DFT results

- MnSeTe (P3m1, #156), ultrathin sheet, 2 layers: rVV10 (remark: doubtful) vacuum work function 4.67 eV
- CdI2-type ZrTe2, point defect Ca(Zr), 1 in 9: rVV10 substitutional energy 0.15 eV
- CsNdS2 (R-3m): r2SCAN+SOC max. atomic spin moment ms 2.674 μ_B, largest single-atom μ_orb (magnitude) 0.577 μ_B
- Sc4CSe3 (Cmmm, #65): r²SCAN B0 99 GPa